First-principles data

formula  system  method  remark  result
Sc–Re pair (neutral atoms, isolated)  lowest state identified, atoms colliding head-on, vs. initial relative kinetic energy  scalar-relativistic PBE0  not checked against measurements; lacks spin-orbit coupling, which matters here  r_min at 1 eV 1.707 Å; r_min at 3 eV 1.618 Å; r_min at 10 eV 1.466 Å; r_min at 30 eV 1.284 Å; r_min at 100 eV 1.053 Å
an isolated pair of neutral Cl and Ta atoms  lowest electronic state found, head-on collision, by centre-of-mass energy  scalar-relativistic ωB97M-V  not checked against measurements; lacks spin-orbit coupling, which matters here  r_min at 1 eV 1.718 Å; r_min at 3 eV 1.660 Å; r_min at 10 eV 1.525 Å; r_min at 30 eV 1.327 Å; r_min at 100 eV 1.063 Å
an isolated pair of neutral He and Cu atoms  lowest electronic state found, head-on collision, by centre-of-mass energy  scalar-relativistic MP2  not checked against measurements  r_min at 1000 eV 0.2232 Å; r_min at 3000 eV 0.1239 Å
Ar–Tc pair (neutral atoms, isolated)  lowest state identified, atoms colliding head-on, vs. initial relative kinetic energy  scalar-relativistic r2SCAN  not checked against measurements  r_min at 1000 eV 0.560 Å; r_min at 3000 eV 0.3831 Å
Co–Pt pair (neutral atoms, isolated)  lowest state identified, atoms colliding head-on, vs. initial relative kinetic energy  scalar-relativistic ωB97M-V  not checked against measurements; lacks spin-orbit coupling, which matters here  r_min at 1 eV 1.783 Å; r_min at 3 eV 1.697 Å; r_min at 10 eV 1.531 Å; r_min at 30 eV 1.326 Å; r_min at 100 eV 1.080 Å
P–S pair (neutral atoms, isolated)  lowest state identified, atoms colliding head-on, vs. initial relative kinetic energy  scalar-relativistic Hartree-Fock  not checked against measurements  r_min at 1 eV 1.571 Å; r_min at 3 eV 1.505 Å; r_min at 10 eV 1.368 Å; r_min at 30 eV 1.182 Å; r_min at 100 eV 0.909 Å; r_min at 300 eV 0.641 Å
La–Hf pair (neutral atoms, isolated)  lowest state identified, atoms colliding head-on, vs. initial relative kinetic energy  scalar-relativistic PBE0  not checked against measurements; lacks spin-orbit coupling, which matters here  r_min at 1 eV 2.007 Å; r_min at 3 eV 1.921 Å; r_min at 10 eV 1.748 Å; r_min at 30 eV 1.530 Å; r_min at 100 eV 1.252 Å
Mo–Re pair (neutral atoms, isolated)  lowest state identified, atoms colliding head-on, vs. initial relative kinetic energy  scalar-relativistic LDA  not checked against measurements  r_min at 300 eV 0.938 Å; r_min at 1000 eV 0.713 Å; r_min at 3000 eV 0.525 Å
Li–Ge pair (neutral atoms, isolated)  lowest state identified, atoms colliding head-on, vs. initial relative kinetic energy  scalar-relativistic Hartree-Fock  not checked against measurements  r_min at 1 eV 1.721 Å; r_min at 3 eV 1.554 Å; r_min at 10 eV 1.242 Å; r_min at 30 eV 0.923 Å; r_min at 100 eV 0.658 Å; r_min at 300 eV 0.4516 Å
an isolated pair of neutral Mo and Pb atoms  lowest electronic state found, head-on collision, by centre-of-mass energy  scalar-relativistic MP2  not checked against measurements; lacks spin-orbit coupling, which matters here  r_min at 1 eV 2.178 Å; r_min at 3 eV 2.033 Å; r_min at 10 eV 1.809 Å; r_min at 30 eV 1.563 Å; r_min at 100 eV 1.258 Å
H–Os pair (neutral atoms, isolated)  lowest state identified, atoms colliding head-on, vs. initial relative kinetic energy  scalar-relativistic Hartree-Fock  not checked against measurements  r_min at 300 eV 0.3728 Å; r_min at 1000 eV 0.2238 Å; r_min at 3000 eV 0.1301 Å
Y–In pair (neutral atoms, isolated)  lowest state identified, atoms colliding head-on, vs. initial relative kinetic energy  scalar-relativistic PBE0  not checked against measurements  r_min at 1000 eV 0.692 Å; r_min at 3000 eV 0.487 Å
an isolated pair of neutral Ne and Se atoms  lowest electronic state found, head-on collision, by centre-of-mass energy  scalar-relativistic ωB97M-V  not checked against measurements  r_min at 1000 eV 0.440 Å; r_min at 3000 eV 0.2888 Å
Cs–Pt pair (neutral atoms, isolated)  lowest state identified, atoms colliding head-on, vs. initial relative kinetic energy  scalar-relativistic r2SCAN  not checked against measurements  r_min at 300 eV 1.029 Å; r_min at 1000 eV 0.774 Å; r_min at 3000 eV 0.570 Å
Sn–Au pair (neutral atoms, isolated)  lowest state identified, atoms colliding head-on, vs. initial relative kinetic energy  scalar-relativistic ωB97M-V  not checked against measurements  r_min at 1000 eV 0.763 Å; r_min at 3000 eV 0.561 Å
Be–Ir pair (neutral atoms, isolated)  lowest state identified, atoms colliding head-on, vs. initial relative kinetic energy  scalar-relativistic r2SCAN  not checked against measurements; lacks spin-orbit coupling, which matters here  r_min at 1 eV 1.437 Å; r_min at 3 eV 1.370 Å; r_min at 10 eV 1.228 Å; r_min at 30 eV 1.023 Å; r_min at 100 eV 0.789 Å
Fe–Sr pair (neutral atoms, isolated)  lowest state identified, atoms colliding head-on, vs. initial relative kinetic energy  scalar-relativistic PBE0  not checked against measurements  r_min at 1 eV 2.136 Å; r_min at 3 eV 1.779 Å; r_min at 10 eV 1.499 Å; r_min at 30 eV 1.262 Å; r_min at 100 eV 1.009 Å; r_min at 300 eV 0.800 Å
an isolated pair of neutral Li and Pd atoms  lowest electronic state found, head-on collision, by centre-of-mass energy  scalar-relativistic LDA  not checked against measurements  r_min at 1 eV 1.440 Å; r_min at 3 eV 1.328 Å; r_min at 10 eV 1.138 Å; r_min at 30 eV 0.935 Å; r_min at 100 eV 0.700 Å; r_min at 300 eV 0.4991 Å
Li–V pair (neutral atoms, isolated)  lowest state identified, atoms colliding head-on, vs. initial relative kinetic energy  scalar-relativistic MP2  not checked against measurements  r_min at 3000 eV 0.1415 Å
an isolated pair of neutral He and Pb atoms  lowest electronic state found, head-on collision, by centre-of-mass energy  scalar-relativistic PBE0  not checked against measurements  r_min at 300 eV 0.4948 Å; r_min at 1000 eV 0.3131 Å; r_min at 3000 eV 0.1894 Å
Si–Sn pair (neutral atoms, isolated)  lowest state identified, atoms colliding head-on, vs. initial relative kinetic energy  scalar-relativistic CCSD(T)  not checked against measurements  r_min at 1000 eV 0.549 Å; r_min at 3000 eV 0.3714 Å
H–Rh pair (neutral atoms, isolated)  lowest state identified, atoms colliding head-on, vs. initial relative kinetic energy  scalar-relativistic CCSD(T)  not checked against measurements  r_min at 1 eV 1.074 Å; r_min at 3 eV 1.008 Å; r_min at 10 eV 0.873 Å; r_min at 30 eV 0.704 Å; r_min at 100 eV 0.509 Å; r_min at 300 eV 0.3435 Å
W–Ir pair (neutral atoms, isolated)  lowest state identified, atoms colliding head-on, vs. initial relative kinetic energy  scalar-relativistic PBE0  not checked against measurements; lacks spin-orbit coupling, which matters here  r_min at 1 eV 1.726 Å; r_min at 3 eV 1.682 Å; r_min at 10 eV 1.577 Å; r_min at 30 eV 1.421 Å; r_min at 100 eV 1.205 Å
an isolated pair of neutral In and Os atoms  lowest electronic state found, head-on collision, by centre-of-mass energy  scalar-relativistic MP2  not checked against measurements; lacks spin-orbit coupling, which matters here; less sure, as one determinant describes the pair poorly  r_min at 1 eV 2.045 Å; r_min at 3 eV 1.939 Å; r_min at 30 eV 1.521 Å
isolated neutral Ru–Ru diatomic system  lowest state identified, atoms colliding head-on, vs. initial relative kinetic energy  scalar-relativistic LDA  not checked against measurements  r_min at 1000 eV 0.685 Å; r_min at 3000 eV 0.4868 Å
Cl–Br pair (neutral atoms, isolated)  lowest state identified, atoms colliding head-on, vs. initial relative kinetic energy  scalar-relativistic r2SCAN  not checked against measurements  r_min at 1000 eV 0.526 Å; r_min at 3000 eV 0.3503 Å
Li–Te pair (neutral atoms, isolated)  lowest state identified, atoms colliding head-on, vs. initial relative kinetic energy  scalar-relativistic ωB97M-V  not checked against measurements  r_min at 1 eV 1.704 Å; r_min at 3 eV 1.573 Å; r_min at 10 eV 1.329 Å; r_min at 30 eV 1.045 Å; r_min at 100 eV 0.766 Å; r_min at 300 eV 0.542 Å
an isolated pair of neutral Te and Hf atoms  lowest electronic state found, head-on collision, by centre-of-mass energy  scalar-relativistic r2SCAN  not checked against measurements  r_min at 300 eV 0.991 Å; r_min at 1000 eV 0.740 Å; r_min at 3000 eV 0.546 Å
an isolated pair of neutral Ni and Pt atoms  lowest electronic state found, head-on collision, by centre-of-mass energy  scalar-relativistic MP2  not checked against measurements; lacks spin-orbit coupling, which matters here  r_min at 30 eV 1.320 Å; r_min at 100 eV 1.085 Å
an isolated pair of neutral C and In atoms  lowest electronic state found, head-on collision, by centre-of-mass energy  scalar-relativistic CCSD(T)  not checked against measurements  r_min at 1 eV 1.615 Å; r_min at 3 eV 1.518 Å; r_min at 10 eV 1.334 Å; r_min at 30 eV 1.107 Å; r_min at 100 eV 0.842 Å; r_min at 300 eV 0.630 Å
Xe–Bi pair (neutral atoms, isolated)  lowest state identified, atoms colliding head-on, vs. initial relative kinetic energy  scalar-relativistic MP2  not checked against measurements  r_min at 300 eV 1.071 Å
K–Co pair (neutral atoms, isolated)  lowest state identified, atoms colliding head-on, vs. initial relative kinetic energy  scalar-relativistic ωB97M-V  not checked against measurements  r_min at 1000 eV 0.4971 Å; r_min at 3000 eV 0.3317 Å